{"formula": "Ta at the Σ11 (332)[1-10] symmetric tilt grain boundary in bcc Mo", "case": "1.07 solute atoms per nm²", "xc": "r²SCAN", "remark": "this method missed its lab check", "solute segregation energy from its most stable site in bulk Mo to the most favourable segregation site (negative for exothermic segregation) [eV]": -0.11}